Simulation summary

r2SCAN predicts that CaNi4P2 (100) (space group P42/mnm) (without spin polarization) has a surface energy of 1.60 J m⁻². r2SCAN gives GdRuO4 (110) (space group Pca21) a surface energy of 1.02 J m⁻².